DFT results

rev-vdW-DF2 run on N in a subsurface interstitial site below the mixed Si–Ti terminated (131) face of C54-phase TiSi2, axes a < b < c, the most weakly bound atom of an adsorbed layer of 9.5 N atoms/nm² (7 per cell), with the others left on the surface, most stable site 2.15 to 4.3 Å deep (remark: the layer reconstructs the surface, and other reconstructions may be lower) finished: N local vibrational mode (LVM) frequency, lowest of three, host frozen = 329 1/cm, N local vibrational mode (LVM) frequency, middle of three, host frozen = 622 1/cm, highest of the three vibrational frequencies of N (host atoms fixed) = 738 1/cm
rev-vdW-DF2 run on interstitial nitrogen just below the niobium (110) surface, energetically most favourable site up to 2.15 Å into the slab, at 1.6 N atoms per square nanometre finished: N local vibrational mode (LVM) frequency, lowest of three, host frozen = 453 1/cm, N local vibrational mode (LVM) frequency, middle of three, host frozen = 472 1/cm, highest of the three vibrational frequencies of N (host atoms fixed) = 661 1/cm
rev-vdW-DF2 run on interstitial nitrogen just below the Si/Ti-terminated (210) surface of TiSi, axes b < c < a, the most weakly bound atom of an adsorbed layer of 5.1 N atoms/nm² (5 per cell), with the others left on the surface, most stable site 2.15 to 4.3 Å deep finished: N local vibrational mode (LVM) frequency, lowest of three, host frozen = 269 1/cm, N local vibrational mode (LVM) frequency, middle of three, host frozen = 383 1/cm, highest of the three vibrational frequencies of N (host atoms fixed) = 638 1/cm
rev-vdW-DF2 run on interstitial nitrogen in the subsurface region of stepped Mo(321), N coverage 10.8 atoms/nm² (6 per cell), most weakly bound atom at its most stable site 2.15–4.3 Å below the surface, the rest staying adsorbed (remark: a whole plane shifted sideways, so it may depend on the slab's size) finished: N local vibrational mode (LVM) frequency, lowest of three, host frozen = 425 1/cm, N local vibrational mode (LVM) frequency, middle of three, host frozen = 458 1/cm, highest of the three vibrational frequencies of N (host atoms fixed) = 748 1/cm
rev-vdW-DF2 run on transition state of nitrogen in-diffusion at the Co–Si-terminated CoSi(100) surface, N overlayer of 5.1 nm⁻² (4/cell), least-bound adatom between its lowest-energy sites at depth ≤ 2.15 Å and at 2.15–4.3 Å, the rest remaining on the surface (remark: the saddle leads to a state with another adatom moved) finished: lower of the two N vibrational frequencies perpendicular to the path (host atoms fixed) = 387 1/cm, N vibrational frequency (higher of two transverse modes, frozen lattice) = 820 1/cm
r2SCAN run on additional N atom in a-TaC, single model, ground-state site, Ta neighbours (2.08, 2.15, 2.16, 2.26, 2.39 Å) (remark: a learned potential made the glass) finished: ν_min of the three N modes (host fixed) = 378 1/cm, vibrational wavenumber of N in the frozen host (intermediate of three modes) = 498 1/cm, highest of the three N vibrational frequencies with host atoms fixed = 607 1/cm
r2SCAN run on additional N atom in a-Ti35Al15N50, in one cell, at the most stable site, with nearby atoms Al 1.84, Ti 1.89, Ti 2.06, Ti 2.26, Ti 2.40 Å away (remark: a learned potential made the glass) finished: ν_min of the three N modes (host fixed) = 318 1/cm, vibrational wavenumber of N in the frozen host (intermediate of three modes) = 440 1/cm, highest of the three N vibrational frequencies with host atoms fixed = 767 1/cm